Task: estimate the PBE+D3(BJ) result for stannous oxide in Cmc2<sub>1</sub> (external pressure of 2 GPa).
Answer: hole effective mass (harmonic mean over directions) 0.919 m_0

Q: What does r2SCAN give for AlScGa<sub>4</sub>N<sub>6</sub> in Cm (uniaxial strain ε = -2.4% along [001])?
A: The hole effective mass (harmonic mean over directions) is 0.706 m_0, the total energy per atom referenced to zero strain is 4.814 meV atom⁻¹ and the uniaxial tensile stress (negative in compression) is -5.408 GPa.

Q: What does r2SCAN give for Li<sub>2</sub>GeMoO<sub>6</sub> in R-3?
A: The hole effective mass (harmonic mean over directions) is 1.949 m_0.

Task: estimate the r2SCAN result for fluorite thorium oxide (-1% equibiaxial strain in (001)) (remark: doubtful).
Answer: hole effective mass (harmonic mean over directions) 1.218 m_0

Task: estimate the WC result for TiHfSr<sub>2</sub>O<sub>6</sub> in Amm2 ([001], [100] shear strain component = +1.5%) (remark: doubtful).
Answer: hole effective mass (harmonic mean over directions) 1.357 m_0

Task: estimate the PBEsol result for tetragonal strontium titanium oxide (remark: doubtful).
Answer: hole effective mass (harmonic mean over directions) 1.510 m_0

Q: What does PBEsol give for Ta<sub>2</sub>LiKO<sub>6</sub> in R32?
A: The hole effective mass (harmonic mean over directions) is 2.169 m_0.

Q: What does PBEsol give for ZnMgO<sub>2</sub> in Pmn2<sub>1</sub> (+1% equibiaxial strain in (001))?
A: The hole effective mass (harmonic mean over directions) is 0.834 m_0, the total energy per atom referenced to zero strain is 1.330 meV atom⁻¹ and the mean in-plane stress (negative in compression) is 1.902 GPa.

Q: What does PBEsol give for ZrSc<sub>2</sub>SrO<sub>6</sub> in P4/mmm (remark: doubtful)?
A: The hole effective mass (harmonic mean over directions) is 0.912 m_0.

Q: What does PBE+D3(BJ) give for LiAgF4 in P21/c (remark: doubtful)?
A: The hole effective mass (harmonic mean over directions) is 4.853 m_0.

Q: What does RPBE give for Na6S5O in P31m (+1.2% biaxial strain in the (0001) plane) (remark: doubtful)?
A: The hole effective mass (harmonic mean over directions) is 3.042 m_0.

Q: What does PBEsol give for magnesium ditantalate in P4<sub>2</sub>/mnm?
A: The hole effective mass (harmonic mean over directions) is 1.967 m_0.